DFT results

With BLYP, we obtain for Li2AgAl (space group F-43m) a N(E) within ~0.2 eV of EF of 0.344 states/eV per atom, an average Fermi velocity of 9.576 10⁵ m/s, an intraband plasma frequency ωp (isotropic average) of 7.261 eV and a ⟨ρλ⟩ (orientational average) of 9.324 10⁻¹⁶ Ω m².
Calculations on Ti3S3Se2Te (space group R3) (at 2 GPa) with r2SCAN+D3(BJ) yield a lattice parameter a of 6.007 Å, a unit cell dimension c of 17.64 Å, a ρ_calc of 4.748 g/cm^3, a mean distance to the closest neighbouring atom of 2.462 Å, a shortest bond length from Se to its first coordination sphere of 2.553 Å and a distance from Se to its farthest first-shell neighbor of 2.553 Å.
Calculations on Sc2InAl2N5 (space group R-3m) (at 12 GPa) with PET-OMAD-S (machine-learned potential) yield a lattice thermal conductivity at 300 K, averaged over x, y and z of 19.04 W/m·K, a lattice contribution to the thermal conductivity normal to the c axis at 300 K of 21.84 W/m·K, a c-axis component of the lattice thermal conductivity tensor at 300 K of 13.43 W/m·K and an average lattice thermal conductivity of the isotopically pure crystal at 300 K of 19.05 W/m·K.
Calculations on NbWS3Se (space group P3m1) with HSE06+D3(BJ) yield a bulk modulus K of 72 GPa.
With B1WC, we obtain for MgZn2S3 (space group I-4m2) (at 3 GPa) a calculated min. direct gap of 3.658 eV.
With DD-PBE0, we obtain for GaAl4P5 (space group I-4) (+1% biaxial strain in the (110) plane, other dimensions held) a calculated min. direct gap of 2.748 eV.
With HSE06, we obtain for Ga3Al2P2Sb3 (space group R3m) a ρ_calc of 4.524 g/cm^3, a mean distance to the closest neighbouring atom of 2.494 Å, a lattice parameter a of 4.151 Å, a unit cell dimension c of 50.95 Å and an average nearest-neighbor distance at the 4-coordinate P site of 2.462 Å.
Calculations on Rh4Ni (space group I4/m) (at 10 GPa) with GGA-PBEsol yield a lowest zone-center optical phonon frequency (negative if imaginary) of 173.2 1/cm.
With r2SCAN+D3(BJ), we obtain for Sc4O4I3Br (space group Cm) a ΔHf of -3.02 eV/atom.
Calculations on CsGeTeS2 (space group P1) with r2SCAN+SOC yield an average volume per atom of 36.1 Å^3/atom.
Calculations on W2AlSi3 (space group P4mm) with r²SCAN yield a ΔHf of -0.27 eV/atom.
Calculations on ZrNiAgAl (space group P-6m2) with r²SCAN yield a phonon-limited basal-plane resistivity at 300 K of 38.37 μΩ·cm, a phonon-limited resistivity along the c axis at 300 K of 117.7 μΩ·cm, a λe-ph of 0.340 and an average distance an electron travels between collisions at 300 K of 5.018 nm.